DFT results

r²SCAN gives CuBa in Pnma, orthorhombic a smallest copper–copper separation d_min of 2.43 Å and a d_NN(Ba–Cu) of 3.24 Å.